[r²SCAN] GeSi3 [P-4m2], La on Si's site, an ordered alloy, on the 2g site with 2 Si + 2 Ge neighbours at a mean 2.38 Å: nearest-neighbour La–Ge distance, charge state +1 = 2.81 Å, La dopant offset from the lattice site at q = +1 = 1.03 Å, nearest-neighbour La–Si distance, charge state 0 = 2.91 Å, La dopant offset from the lattice site at q = 0 = 0.98 Å, nearest-neighbour La–Si distance, charge state -1 = 2.83 Å, La dopant offset from the lattice site at q = -1 = 1.09 Å